First-principles data

amorphous Ga-Zn-O with Ga:Zn = 1:5, O atom (bonded to 1 Ga and 3 Zn; 3.12 Å from the defect) at an O vacancy holding one H (charge -1; as H on metal; the missing O was bonded to 2 Ga and 1 Zn; nearest metals Ga at 1.4 Å, Ga at 1.6 Å, Zn at 1.7 Å, Zn at 3.2 Å and Zn at 3.3 Å); r2SCAN (remark: such values missed their lab check; a learned potential made the glass; it may ionize in a larger cell; metals trap two of the electrons, and in HSE06 such forms are almost never as stable as charge +1); ¹⁷O quadrupole coupling C_Q (eQV_zz/h): 1.51 MHz; η (EFG): 0.35
Ge(110) surface with each topmost Ge atom bonded to one H atom, etch step (*Ge)(*GeH)2Ge(CH3) + H2O(g) → (*Ge)(*GeH)Ge(CH3)(OH) + *GeH2 (H2O breaking the Ge-Ge chain bond), 1.36 nm² cell; HSE06-D3(BJ)//r2SCAN+rVV10 (remark: its k-points omit Γ, so the gap may be too wide; the saddle covers only part of the step); computed Eg of the thin slab at the TS, surface states included: 2.32 eV
amorphous In-Zn-O with In:Zn = 1:5, Zn atom (neighbours O at 1.98, 1.99 and 2.01 Å; H at 1.66 Å; nearest metal Zn at 2.69 Å; 1.66 Å from the defect) at an O vacancy holding two H (charge +2; as one H on metal and a hydroxyl; the missing O was bonded to 4 Zn; nearest metals Zn at 1.9 Å, Zn at 2.0 Å, Zn at 2.2 Å, Zn at 2.4 Å and Zn at 2.7 Å); r2SCAN ΔSCF (remark: not checked against measurements; a learned potential made the glass; without the cell's charged background, about 0.2 eV higher per unit of positive charge); ΔEB(Zn 2p) with respect to the pristine-film Zn average: 0.36 eV
rutile SnO2(110) fluorinated to a coverage of 9.3 F atoms/nm², ligand transfer F* + Hacac → acac* + HF, which hands acac to a top Sn atom (originally bonded to 5 O and 1 F), 1.29 nm² cell; RPBE//r2SCAN+rVV10 (remark: not checked against measurements; sensitive to the slab's thickness); ΔE_rxn (separated reactants → separated products, lowest-energy surface configuration found): 1.17 eV
bare AlN(10-10), C atom (bonded to 3 H and C; C-C 1.52 Å) of intact adsorbed SiH3(NiPr2), coverage 1.08 per nm²; HSE06 ΔSCF on r2SCAN+rVV10 geometries (remark: its lab check passed, but had no case like this; at best metastable, as a reacted form is lower); C 1s core ionization energy (relative to the vacuum level of the surface with no adsorbate, calibrated using one experimental peak): 290.10 eV
MoP in P-6m2, Pt migration by the vacancy mechanism, on Mo's site, paired with a vacancy of Mo; optB86b-vdW on r2SCAN geometries (remark: the same calculation in r2SCAN missed its lab check; a structure wasn't relaxed in its final electronic state; a saddle isn't fully relaxed; an upper bound); activation energy of diffusion at a fixed vacancy concentration: 3.51 eV
clean (010)-oriented NiSi surface (Pnma convention, b shorter than a and c), surface Ni atom (bonded to 4 Si, and to 2 C of the adsorbate; 0.1 Å above the adsorbate-free surface's top heavy atom) beside intact adsorbed Ru(EtCp)2, coverage 0.44 per nm²; PBEsol ΔSCF on r2SCAN+rVV10 geometries (remark: its lab check passed, but had no case like this; the thin slab distorts; the surface is metastable, as it has a lower form; partly dissociated, with a bond stretched by over 18%); Ni 2p3/2 CLS relative to the substrate component: -0.71 eV
In-Ga-Zn oxide (amorphous, 2:3:1 metal atomic ratio), O atom (bonded to 1 In and 2 Ga; 3.58 Å from the defect) at an O vacancy (charge +2; the missing O was bonded to 3 In; nearest metals In at 2.2 Å, In at 2.4 Å, In at 2.7 Å, Ga at 2.8 Å and Zn at 3.3 Å); LAK on r2SCAN geometries (remark: such values missed their lab check; a learned potential made the glass); ¹⁷O quadrupole coupling C_Q (eQV_zz/h): 3.83 MHz
monoclinic Ga2O3, Hg dopant on a Ga site (Hg_{Ga}), charge +1, spin 1, on the Ga site with 6 O at a mean 2.00 Å, about Cs symmetry, nucleus: O with 2 Ga at 1.86 to 1.97 Å and 1 Hg at 2.15 Å, 2.15 Å from the atom with the most spin, mean of 2 alike; HSE06; ¹⁷O HFC principal value Aii (lowest in magnitude): 4.49 MHz; intermediate-magnitude principal value of the ¹⁷O hyperfine tensor: 4.96 MHz; largest-magnitude principal value of the ¹⁷O hyperfine tensor: -78.3 MHz; core correction A1c to the ¹⁷O Fermi-contact hyperfine coupling: 23.5 MHz
In-Ga-Zn oxide (amorphous, 3:1:1 metal atomic ratio), In atom (bonded to 6 O at 2.03 to 2.45 Å), defect-free, quenched sample 8; HSE06 on r2SCAN geometries (remark: such values missed their lab check, which had only other elements; a learned potential made the glass); C_Q(¹¹⁵In): 197 MHz
Rh in Fm-3m, in uniaxial strain normal to (110), lateral lattice held; r2SCAN (remark: run without spin, though a magnetic state lies lower at the highest stress); true stress σ at a tensile strain of 1.2%: 5.86 GPa; true stress σ at a tensile strain of 3%: 13.3 GPa; true stress σ at a tensile strain of 6%: 22.6 GPa; true stress σ at a tensile strain of 9%: 28.4 GPa
H:GaP(001)-2×2, reaction Ga(CH3)3(g) + H* → Ga(CH3)2* + CH4(g) (exchange with a surface group; the molecule's C atom bonds to the surface group's H atom, and the rest of the molecule stays on the surface) at a surface P atom, one H on each dimer, 1.18 nm² cell; r2SCAN+rVV10 (remark: not checked against measurements); Ea (relative to the adsorbed state): 0.92 eV; energy of the transition state above the separated reactants: 0.02 eV; energetic span of the reaction path, desorption included (largest rise from any state to a later one): 0.92 eV
amorphous In2O3 (a-In2O3), O atom (bonded to 3 In; 3.54 Å from the defect) at interstitial H (charge +1; as a hydroxyl; nearest metals In at 2.7 Å, In at 2.7 Å, In at 2.7 Å, In at 3.2 Å and In at 3.8 Å); r2SCAN (remark: such values missed their lab check; a learned potential made the glass; the structure isn't a minimum in HSE06); ¹⁷O quadrupole coupling C_Q (eQV_zz/h): 5.76 MHz; η (EFG): 0.30
the reaction Ir(EtCp)(chd)(g) + 9/2 CH3OH(g) → Ir(s) + 13/2 C2H4(g) + 9/2 HCHO(g), chd: 1,3-cyclohexadiene; ωB97M-V with measured sublimation enthalpies (remark: this method missed its lab check); ΔH_rxn(298 K): 5.95 eV
InGaZnO4:Nb (R3m) at a doping concentration of 4.9×10²⁰ cm⁻³ (4% of Ga replaced), crystal with Ga and Zn in separate layers, periodic array of neutral dopants, at the undoped r2SCAN lattice, site symmetry m, no spin-orbit coupling; TASK on r2SCAN geometries (remark: the same calculation in HSE06 missed its lab check); c-axis electron conductivity mass of the pristine host under equivalent rigid-band n-type doping: 0.444 m_e; rigid-band optical mass m*_opt perpendicular to c of the undoped crystal at matched electron density: 0.415 m_e
amorphous In-Ga-Zn oxide (In:Ga:Zn = 5:1:6), O atom (bonded to 2 In and 1 Zn at 1.94 to 2.13 Å), defect-free, quenched sample 7; r2SCAN (remark: such values missed their lab check; a learned potential made the glass); ¹⁷O quadrupole coupling C_Q (eQV_zz/h): 4.50 MHz; η (EFG): 0.61
polar orthorhombic (Pca21) HfO2 with Sc on 6.25% of the cation sites and compensating vacancies on 1.56% of the O sites, clamped to the polar phase's (001) plane at 0% biaxial strain, in its own lowest orientation, one quasi-random Hf30Sc2O63 cell; r2SCAN+rVV10 (remark: not checked against measurements); smallest pseudocubic lattice constant: 5.019 Å; bpc (apc ≤ bpc ≤ cpc): 5.055 Å; pseudocubic long-axis length: 5.224 Å
CoSi2 in Fm-3m, cleavage fracture on a (111) plane decorated with Zr_Co substitutional defects, fluorite-type structure, 2.05 Zr per nm² or 1 per 4 primitive cells of the plane, neutral cell, cut between atomic planes 1.53 Å apart, with Si outermost on both sides; r2SCAN; ideal work of separation (rigid, fully separated): 3.168 J/m^2
aqueous-phase water attack that cleaves the Si-O bond of a low-k carbon-doped oxide model (the Si(CH3)(OH)2-OH cluster), 3 further explicit waters, in pure water, associative path; r2SCAN-D4/SMD//B3LYP-D4 (remark: this method missed its lab check; the change with temperature is unreliable); log10 of the reaction rate per bond in 1/s from the Eyring equation for pure water at 80 °C: -3.8; log10 of the reaction rate per bond in 1/s from the Eyring equation for pure water at 160 °C: -2.4
the aqueous cleavage of the Si-O bond of Si(OSiH3)(OH)2-OH (a cluster model of SiO2) by OH⁻, 3 further explicit waters, etchant at 1 mol/L, associative path; r2SCAN-D4/SMD//B3LYP-D4 (remark: this method missed its lab check; the change with temperature is unreliable); common logarithm of the transition-state theory (TST) rate per bond per second in 1 molar etchant at 80 °C: 4.4
the reaction TiCpCl3(g) + 2 SiCl4(g) + 13 H2(g) → TiSi2(s) + 5 CH4(g) + 11 HCl(g); r2SCAN+rVV10//rev-vdW-DF2 (remark: this method missed its lab check, putting depositions too far uphill); reaction energy without zero-point or thermal corrections: 3.04 eV; ΔrG at 200 °C, pi = 1 bar for every gas: 3.37 eV; ΔrG at 300 °C, pi = 1 bar for every gas: 3.20 eV; ΔrG at 400 °C, pi = 1 bar for every gas: 3.06 eV
Br-covered buckled-dimer Si0.5Ge0.5(100)-p(2×2) (8.2 Br per nm², starting from the bare surface), removal of one surface atom as GeBr4(g), 1.23 nm² cell; r2SCAN+rVV10 (remark: not checked against measurements; a rebuilt layer, which a real surface needn't reach; an upper bound; one random arrangement of the alloy); ΔE_removal at the most favorable site found, with any ligands drawn from the surface: 4.61 eV
[Sc(SO4)(OH)(H2O)5](aq), pentagonal bipyramidal, singlet, ligand bound by 1 sulfuryl O; ligand, in any protonation state: sulfate; B3LYP-D4/C-PCM with 12 explicit outer waters; mean Sc–O distance to the ligand's sulphuryl O: 2.097 Å; average Sc–O distance to the hydroxo ligands: 2.031 Å; average Sc–OH₂ bond length: 2.254 Å; number of solute–outer water hydrogen bonds with the solute as donor: 7; count of accepted hydrogen bonds from outer-sphere water: 7
gas-phase ligand-exchange reaction SiH3OCH3 + AlH3 → SiH4 + AlH2(CH3O); ωB97X-D3(BJ); entropy of activation at 298 K and 1 bar (singlet pathway, from separated reactants): -152.2 J/(mol K); change in zero-point energy on going from the free reactants to the singlet transition state: 12.7 kJ mol⁻¹
zinc-blende InP in F-43m, Be-N pair (Be_{In}–N_{P}), charge +2, Cs symmetry, local vibrational mode: the 9th highest of 9 found about its light atoms, in a phonon gap; r2SCAN (remark: its lab check passed, but had no case like this); ν_harm: 194 cm^-1; harmonic LVM frequency (defect nitrogen as ¹⁵N instead of ¹⁴N): 191 cm^-1
3C-SiC in F-43m, Si on C's site, 3C polytype, charge +1, spin 1/2, about Cs symmetry, nucleus: Si with 4 Si at 2.16 to 2.24 Å, part of the defect and with the most spin; HSE06 (remark: the isotropic part lacks core polarization); isotropic part of the ²⁹Si hyperfine tensor: 0.22 MHz; anisotropic part b of the silicon-29 hyperfine interaction (where A∥ = a + 2b): -43.0 MHz
N dangling bond plus added F (two Si back-bonds) near the Si3N4/Al0.25Ga0.75N polar-face interfaces, 1.8 Å into the amorphous Si3N4 from interface 2, the N face, (000-1), of Al0.25Ga0.75N against Si3N4; HISS (remark: one site in one model; the site was built around H, so may be tight; a lower structure may be missing; a nearby site is lower; a lower state of another sort isn't counted; not checked against measurements); energy released on binding a free F atom, with the defect in charge state 0 both before and after: 2.15 eV; energy released on binding a free F atom, with the defect in charge state -1 both before and after: -0.19 eV
ordered In0.5Al0.5P in P-4m2, As dopant on a P site (As_{P}); r2SCAN; QTAIM charge of the As atom with the defect in the 0 charge state: -1.48 e
gas-phase ligand-exchange reaction ZrH3F + SiH4 → ZrH4 + SiH3F; PW6B95-D3(BJ)//ωB97X-D3(BJ) (remark: not checked against measurements); H(products) − H(reactants) at 298 K: 127.0 kJ mol⁻¹
monoclinic ZrO2 in P2_1/c, Nb-Si pair (Nb_{Zr}–Si_{Zr}), charge -1, spin 1, about C1 symmetry, nucleus: Nb with 7 O at 2.15 to 2.30 Å, part of the defect and with the most spin; r2SCAN on HSE06 geometries (remark: transition-metal guests' couplings missed their lab check; much of the isotropic part may be the PAW potential's error; the PAW potential put a test molecule's isotropic part far off; the orbital term is left out, and may be large; in a test radical the isotropic part was over 25% off the all-electron value); A_iso(⁹³Nb): -259 MHz
amorphous In-Zn-O with In:Zn = 5:1, O atom (bonded to 2 In and 1 Zn; 1.56 Å from the defect) at interstitial H (charge -1; as a hydroxyl; nearest metals Zn at 2.5 Å, Zn at 2.6 Å, In at 2.7 Å, In at 2.7 Å and In at 2.8 Å); r2SCAN (remark: not checked against measurements; a learned potential made the glass; it may ionize in a larger cell; metals trap two of the electrons, and in HSE06 such forms are almost never as stable as charge +1; without the cell's charged background, about 0.2 eV higher per unit of positive charge; with the core hole its sign may differ); O 1s BE shift (initial state only) vs. mean O BE of the defect-free film: -0.15 eV; initial-state contribution to the O 1s binding energy shift, referenced to the same atom with no defect present: 0.36 eV
solid Mn2(C8H6)(CO)6 (C8H6 has SMILES C1=CC2=CC=CC2=C1), molecular crystal, space group P-1, 1 formula unit per primitive cell; rev-vdW-DF2; mean Mn–C bond distance: 2.023 Å; minimum intermolecular O–H distance: 2.47 Å; minimum intermolecular O–C distance: 3.09 Å; minimum intermolecular C–H distance: 2.99 Å; minimum intermolecular Mn–O distance: 4.21 Å